When GeSi5 (P3m1) (-0.75% biaxial strain in the (0001) plane) is calculated with Tersoff (force field), the energy relative to the unstrained cell is 1.525 meV/atom and the mean in-plane stress, positive in tension is -1.606 GPa.
We ran r2SCAN+D3(BJ) on Lu2PbI2 (R-3m, #166) (-2.25% isotropic strain within the (0001) plane) and found that its energy relative to the unstrained cell is 8.880 meV/atom and its mean in-plane stress, positive in tension is -1.819 GPa.
When CuAu-ordered CuAlSe2 (P-4m2) (+0.8% uniaxial strain along [110]) is calculated with DFT-LDA, the energy relative to the unstrained cell is 0.163 meV/atom and the uniaxial stress, positive in tension is 0.301 GPa.
We ran SevenNet-l3i5+D3(BJ) (machine-learned potential) on ZnMg3S3Se (R3m, #160) (+1.5% isotropic strain within the (11-20) plane) and found that its energy relative to the unstrained cell is 3.001 meV/atom and its mean in-plane stress, positive in tension is 1.443 GPa.
We ran SevenNet-0 (machine-learned potential) on LaBiAl2O6 (Imm2, #44) (-3% axial strain in the [100] direction) and found that its energy relative to the unstrained cell is 7.986 meV/atom and its uniaxial stress, positive in tension is -7.726 GPa.
We ran GGA-PBEsol on Li5NBr2 (Immm, #71) (strained +1.12% in shear between [010] and [100]) and found that its energy relative to the unstrained cell is 0.163 meV/atom and its shear stress is 0.277 GPa.
When Pb2SnSTe2 (P3m1, #156) (+1.6% biaxial strain parallel to (0001), zero out-of-plane strain) is calculated with PET-OMat-S (machine-learned potential), the energy relative to the unstrained cell is 3.997 meV/atom and the mean in-plane stress, positive in tension is 1.218 GPa.
When Sn3Pb5O12 (P1, #1) (+1% isotropic strain within the (001) plane) is calculated with r²SCAN, the energy relative to the unstrained cell is 1.657 meV/atom and the mean in-plane stress, positive in tension is 1.769 GPa.